r2SCAN+rVV10 gives a sheet of AgC2S2O6F6 in P-1 (2 layers) an energy of cleavage of 0.16 J/m2.

HSE gives an ordered In0.25Al0.75As0.5Sb0.5(11-20) slab in No. 160 (6.4 Å thick) a surface energy γ of 0.64 J/m2.

r²SCAN gives a Sn3Ge4C(11-20) slab in No. 156 (10.1 Å thick) a mean NN distance of 2.359 Å, a film thickness (nucleus to nucleus) of 9.480 Å and a minimum interatomic distance of 1.838 Å.

r²SCAN predicts that W2MoCo3 in Pmm2 has a cell parameter a of 2.671 Å, a b-axis length of 3.537 Å, a lattice constant c of 8.239 Å, a theoretical density of 13.66 g/cm^3, a mean NN distance of 2.545 Å and a minimum interatomic distance of 2.509 Å.

r²SCAN predicts that the C_N defect in hexagonal nickel nitride (1 out of 6) has a cell parameter a of 4.564 Å, a lattice constant c of 4.252 Å, an average nearest-neighbor distance at the 6-coordinate dopant site of 1.868 Å and a per-atom volume change ΔV/V0 of -0.114 %.

r²SCAN predicts that the Zr_Ta defect in gold tantalum selenide Au3TaSe4 in No. 215 (1 out of 4) has a ΔE_sub of -1.08 eV.

r²SCAN predicts that the Ta-V-Fe compound Ta2VFe in No. 123 (remark: doubtful) has a cell parameter a of 3.087 Å and a lattice constant c of 6.290 Å.

LDA predicts that titanium monoxide in No. 189 (remark: doubtful: the average over energy may be far from the value at the Fermi level itself, and can even change the other way) has a D(E) averaged from about 0.4 eV below to about 0.4 eV above EF of 0.275 states/eV per atom.

r²SCAN predicts that the Fe_Al defect (next to 4 Al and 8 Ni) in Ni-Al compound Ni5Al3 in No. 65 (1 out of 12) has a D(E) averaged from about 0.4 eV below to about 0.4 eV above EF of 0.453 states/eV per atom, a spin polarization near the Fermi level of -10.40 %, a net spin magnetisation per cell of 3.4 Bohr magnetons and a largest on-site spin moment of 3.041 Bohr magnetons.

HSE gives the (110) facet of Mg-Au-Bi compound Mg2Au3Bi in No. 123 (7.1 Å thick) a calculated band gap of 0.00 eV.

DD-r2SCANH predicts that the Bi_Ti defect (site 2 of 2) in Ti2HfSiO8 in No. 35 (1 out of 4) (remark: doubtful: a missing or small moment may come from starting with too little spin, or none) has a calculated widest gap in the density of states around EF of 1.166 eV, a calculated electronic gap between occupied and empty levels of 0.000 eV, a net spin magnetisation per cell of 0.000 Bohr magnetons and a largest on-site spin moment of 0.000 Bohr magnetons.

rev-vdW-DF2 predicts that a neutral Ca vacancy (next to 12 Al, 1 Ca and 3 La) in Ca3LaAl8 in R3m (48-atom cell) has a D(E) averaged from about 0.4 eV below to about 0.4 eV above EF of 0.538 states/eV per atom.

optB88-vdW predicts that the (001) surface of FePdSb4 in P21/c (6.4 Å film) has a D(E) averaged from about 0.2 eV below to about 0.2 eV above EF of 0.629 states/eV per atom, a spin polarization near the Fermi level of -17.46 % and a largest on-site spin moment of 1.337 Bohr magnetons.

SOGGA gives the neutral V_Ta defect (8-fold site) in Ta5BGe3 in No. 193 (36 atoms/cell) a D(E) averaged from about 0.4 eV below to about 0.4 eV above EF of 0.408 states/eV per atom.

PET-OMat-S+D3(BJ) (machine-learned potential) predicts that the Pb_Sb defect in SbSeCl in No. 166 (1 out of 8) has a ΔE_sub of -0.27 eV.

r²SCAN gives Cd2Zn2Pd4PtNi3Sc4 in No. 42 a Ni–neighbour distance averaged over the 12 closest atoms of 2.813 Å.